| Crystal | Case | Theory | Remark | Result |
|---|---|---|---|---|
| Ir(111)-(2×2)-O (θ = 1/4, fcc sites) | F atom (in C4F5; bonded to C; F-C 1.37 Å; one of 4 alike) of reacted hexafluorobutadiene (split into F (on Ir) and C4F5 (on Ir and O)), coverage = 0.98/nm2 | RPBE ΔSCF on r²SCAN+rVV10 geometries | not checked against measurements; other products may be lower | core-level F 1s binding-energy shift (relative to F bonded to C in gaseous C4F6, a weighted mean over 6 such atoms, after adding the adsorbate-free surface's work function) -3.39 eV |
| 4H-SiC(0001), with one H on each top Si atom | F atom (bonded to Si of the surface; accepting an H bond from F) of reacted F2 (split into F (on Si) and HF (with H from the slab, with no bond to the surface)), coverage 1.02 per nm² | r²SCAN ΔSCF on r²SCAN+rVV10 geometries | not checked against measurements; other products may be lower | F 1s binding energy shift relative to F bonded to F in gas-phase F2 -5.32 eV; F 1s XPS shift, initial-state part (ref. F bonded to F in F2 gas) -2.52 eV; final-state term of the F 1s CLS (ref. F bound to F in gas-phase F2) -2.80 eV |
| bare W(110) | F atom (bonded to 3 W of the surface; one of 2 alike) of reacted ClF3 (split into Cl (on W) and 3 × F (on W)), coverage 0.88 per nm² | PBEsol ΔSCF on r²SCAN+rVV10 geometries | not checked against measurements; other products may be lower | ΔEB(F 1s) + Φ(adsorbate-free surface), relative to the average over 3 F bonded to Cl in gaseous ClF3 -3.39 eV |
| clean Al(111) surface | F atom (bonded to 2 Al of the surface; one of 2 alike) of the adsorbed product of the step WF5* → WF4* + F* (earlier: WF6 dissociates at its bond to F), coverage = 0.91/nm2 | RPBE ΔSCF on r²SCAN+rVV10 geometries | not checked against measurements; not fully relaxed in its magnetic state; may be in another magnetic state; the product may have lower forms | F 1s BE shift (after adding the work function of the surface without adsorbates, reference: F attached to W in WF6 vapor) -3.36 eV |
| gallium nitride | interstitial fluorine atom adjacent to a substitutional lithium impurity at the gallium site (F(i)–Li(Ga)), charge -1, atom: F with 1 N at 1.49 Å and 1 Li at 1.75 Å, part of the defect | HSE06 ΔSCF on r²SCAN geometries | such values missed their lab check, which had only other elements | F 1s core-level shift with respect to F_N in the +2 charge state -1.54 eV |
| amorphous Si3N4 surface with 4.3 NH2 and 4.3 NH groups per nm² | F atom (in a molecule with no bond to the surface; bonded to C; one of 6 alike) of intact adsorbed hexafluoroacetylacetone (enol), coverage = 0.86/nm2 | HSE06 ΔSCF on r²SCAN+rVV10 geometries | not checked against measurements; one small patch, and a learned potential made the glass; the surface is metastable, as it has a lower form; at best metastable, as a reacted form is lower; less sure, as electrons probably drifted into a level that the hole pulls down | ΔEB(F 1s) vs. F bonded to C in gas-phase Hhfac, mean of 6 alike atoms -1.54 eV |
| clean m-HfO2(-111) | F atom (in C5HF6O2; bonded to C; F-C 1.34 Å; one of 3 alike) of reacted hexafluoroacetylacetone (enol) (split into C5HF6O2 (on Hf) and H (on O)), coverage = 0.76/nm2 | r²SCAN ΔSCF on r²SCAN+rVV10 geometries | not checked against measurements; other products may be lower | core-level F 1s binding-energy shift (relative to F bonded to C in gaseous Hhfac, F-C 1.35 Å) -0.92 eV; initial-state part of the F 1s shift (relative to F bonded to C in gaseous Hhfac, F-C 1.35 Å) 0.08 eV; final-state (screening) part of the F 1s shift (relative to F bonded to C in gaseous Hhfac, F-C 1.35 Å) -1.00 eV |
| clean NiAl(110) | F atom (bonded to 2 Al of the surface) of reacted ClF3 (split into Cl (on Al and Ni) and 3 × F (on Al)), coverage = 1.08/nm2 | r²SCAN ΔSCF on r²SCAN+rVV10 geometries | not checked against measurements; other products may be lower | ΔEB(F 1s) + Φ(adsorbate-free surface), relative to the average over 3 F bonded to Cl in gaseous ClF3 -3.00 eV; initial-state part of the F 1s shift (relative to F bonded to Cl in gaseous ClF3, a mean over 3 such atoms, after adding the adsorbate-free surface's work function) -0.87 eV; final-state (screening) part of the F 1s shift (relative to F bonded to Cl in gaseous ClF3, a mean over 3 such atoms, after adding the adsorbate-free surface's work function) -2.13 eV |
| Si(111)–CH3 (one Si–CH3 bond on each surface Si) | F atom (in CF2; bonded to C; one of 2 alike) of reacted CF2 (turned into C2H3F2 (with CH3 from the slab, on Si)), coverage = 0.87/nm2 | HSE06 ΔSCF on r²SCAN+rVV10 geometries | not checked against measurements; other products may be lower | F 1s binding energy minus that of F bonded to C in gaseous CF2 -5.00 eV |
| bare Mo(110) | F atom (bonded to C; F-C 1.38 Å; one of 3 alike) of intact adsorbed hexafluoroacetylacetone (enol), coverage 0.89 per nm² | PBEsol ΔSCF on r²SCAN+rVV10 geometries | not checked against measurements | core-level F 1s binding-energy shift (relative to F bonded to C in gaseous Hhfac, a mean over 3 such atoms, after adding the adsorbate-free surface's work function) -2.32 eV |
| bare Pt(111) | F atom (in FN; bonded to N) of reacted NF3 (split into FN (on Pt) and 2 × F (on Pt)), coverage 0.94 per nm² | PBEsol ΔSCF on r²SCAN+rVV10 geometries | not checked against measurements; other products may be lower | F 1s BE shift (after adding the work function of the surface without adsorbates, reference: F attached to N in NF3 vapor) -4.00 eV |
| CoSi2(111) (bare, Si-Co-Si termination) | F atom (bonded to Si of the surface) of reacted hexafluorobutadiene (split into C4F5 (on Co and Si) and F (on Si)), coverage = 0.91/nm2 | PBEsol ΔSCF on r²SCAN+rVV10 geometries | not checked against measurements; other products may be lower | ΔEB(F 1s) + Φ(adsorbate-free surface), relative to gaseous C4F6 F bonded to C at 1.35 Å -3.93 eV |
| monoclinic zirconium dioxide | substitutional yttrium impurity at the zirconium site adjacent to a substitutional fluorine impurity at the oxygen site (YZr–FO), charge 0, on the O site with 3 Zr at 2.05 to 2.16 Å, atom: F with 2 Zr at 2.13 to 2.27 Å, 1 Y at 2.24 Å and 4 O at 2.51 to 2.76 Å, part of the defect | HSE06 ΔSCF on r²SCAN geometries | such values missed their lab check, which had only other elements | F 1s core-level shift with respect to F_O in the +1 charge state -0.26 eV |
| amorphous SiO2 surface with Si-CH3 species at an areal density of 4.1 nm⁻² | F atom (in C4F5; bonded to C; F-C 1.36 Å; one of 4 alike) of reacted hexafluorobutadiene (split into C5H3F5 (with CH3 from the slab, with no bond to the surface) and F (on Si)), coverage = 0.69/nm2 | PBEsol ΔSCF on r²SCAN+rVV10 geometries | not checked against measurements; one small patch, and a learned potential made the glass; other products may be lower | shift in F 1s binding energy relative to F–C in gaseous C4F6 at 1.31 Å bond length -2.62 eV |
| Si0.5Ge0.5(100)-(2×1) slab whose dimer atoms each carry one Cl | F atom (bonded to Si of the surface; F-surface Si 1.63 Å) of reacted F2 (split into 2 × F (on Si)), coverage = 0.82/nm2 | r²SCAN ΔSCF on r²SCAN+rVV10 geometries | not checked against measurements; one random arrangement of the alloy; other products may be lower | F 1s binding energy shift relative to F bonded to F in gas-phase F2 -5.21 eV; F 1s XPS shift, initial-state part (ref. F bonded to F in F2 gas) -1.51 eV; final-state term of the F 1s CLS (ref. F bound to F in gas-phase F2) -3.70 eV |
| amorphous Al2O3 surface at a coverage of 7.2 F atoms per nm² | F atom (bonded to 2 Al of the surface; F-surface Al 1.90 to 1.91 Å) of reacted F2 (split into 2 × F (on Al)), coverage = 0.90/nm2 | r²SCAN ΔSCF on r²SCAN+rVV10 geometries | not checked against measurements; one small patch, and a learned potential made the glass; the surface is metastable, as it has a lower form; other products may be lower | F 1s binding energy shift relative to F bonded to F in gas-phase F2 -5.04 eV; F 1s XPS shift, initial-state part (ref. F bonded to F in F2 gas) -3.05 eV; final-state term of the F 1s CLS (ref. F bound to F in gas-phase F2) -1.99 eV |